Calculated properties

With LDA, we obtain for Cu$_5$Ni$_2$ in No. 166 a formation energy from the elements of 0.0 eV per atom.